tetragonal Cu2GdGe2 (No. 139), (100) face, 6.0 Å thick film by r2SCAN+SOC → calculated band-gap energy 0.0 eV
RaBiO2I (Cmcm), Se substituting for I, 1 in 8 by DFT (r2SCAN) → net μ_spin per cell 1 μB
monoclinic Al4NiSc (No. 11), point defect Ga(Al) (4-fold site), site fraction 1/16 by hybrid DFT (HSE06) → DOS near EF (about ±0.4 eV) 0.250 states/eV per atom
hexagonal FeCN2 (No. 194), (11-20) face, 6.1 Å thick film by hybrid DFT (HSE06) (remark: not the ground state) → magnetization M 1.0 Bohr magnetons per atom
monoclinic TiZr2HfS8 (No. 6), sheet, thickness 1 layer by HSE06+D3 → E_vac − E_VBM 6.9 eV
InAu7Ge2 (I4/mmm), (100) surface, 6.5 Å film by hybrid DFT (HSE06) (remark: doubtful: the cell's symmetry or starting geometry may have kept it from a lower structure) → vacuum work function 4.6 eV
monoclinic SnPb3Te3S (No. 8) by DFT-PBEsol → ΔEf -0.4 eV/atom
CaPtGe (P21/c) by WC → DOS near EF (about ±0.4 eV) 0.290 states/eV per atom
tetragonal Al2MnCr (No. 99), (110) face, 4.1 Å thick film by DFT (r2SCAN) (remark: doubtful) → magnetization M 0.0 Bohr magnetons per atom
HfOsP (P31m), S substituting for P (next to 6 Hf and 3 Os), 1 in 9 by DFT-PBEsol → DOS near EF (about ±0.4 eV) 0.432 states/eV per atom
hexagonal Rh2Ta (No. 194), neutral point defect V(Rh) (11-fold site), supercell of 36 atoms, under rhodium-rich conditions by optPBE-vdW (remark: doubtful: it includes the strain energy of another functional's geometry) → E_f 0.8 eV
monoclinic Zn2Pd4PtRuSc8 (No. 12) by DFT-PBEsol → polycrystalline longitudinal elastic wave velocity vl 4.955 km/s, polycrystalline shear wave velocity 2.491 km/s, elastic Debye temperature θD 321.3 K
tetragonal AuPd8 (No. 139) by r2SCAN+SOC → DOS near EF (about ±0.4 eV) 1.598 states/eV per atom
rhombohedral Sb3Te2 (No. 166), neutral point defect V(Sb) (6-fold site), supercell of 65 atoms by DFT (LDA) → DOS near EF (about ±0.4 eV) 0.592 states/eV per atom
rhombohedral MoWTa2O11 (No. 160) by DFT (LDA) → CBM effective mass 0.67 m₀
Ir4CuAl5 (P4/mmm) by SOGGA (remark: doubtful: it includes the strain energy of another functional's geometry) → ΔEf -0.8 eV/atom
hexagonal Mo3Rb2As3 (No. 187), point defect Cs(Rb) (site 1 of 2), site fraction 1/8 by DFT-PBEsol → DOS near EF (about ±0.4 eV) 0.547 states/eV per atom
monoclinic PtRh3Mn (No. 11), (010) face, 7.6 Å thick film by BEEF-vdW (remark: not the ground state) → magnetization M 0.7 Bohr magnetons per atom
orthorhombic SnCuAg2 (No. 59), point defect In(Sn), 25% In doping by DFT (LDA) → DOS near EF (about ±0.4 eV) 0.285 states/eV per atom
orthorhombic Cu7Ni5 (No. 25), neutral point defect V(Ni) (site 4 of 5), supercell of 48 atoms by vdW-DF2 (remark: doubtful: the result may owe much to the strain of another method's geometry) → DOS spin polarization near EF -9.91 %, net μ_spin per cell 2.277 μB, max. atomic spin moment ms 0.247 μB
tetragonal Pt4Mo (No. 87) by GAM → calculated band-gap energy 0.0 eV
tetragonal ordered Mg3In0.75Ga0.25 (No. 123), neutral point defect In(Mg) (site 5 of 5), supercell of 32 atoms by DFT (r2SCAN) → DOS near EF (about ±0.4 eV) 0.374 states/eV per atom
Y8Co3IrPd2 (Pm) by DFT (r2SCAN) → DOS near EF (about ±0.4 eV) 0.541 states/eV per atom, energy of mixing ΔE_mix (reference states: Y4Ir2Pd and Y4Co2Pd, both in space group R-3m) 1.962 meV per atom
V4WIr5 (P4/mmm), (110) surface, 5.8 Å film by hybrid DFT (HSE06) → DOS near EF (about ±0.2 eV) 0.802 states/eV per atom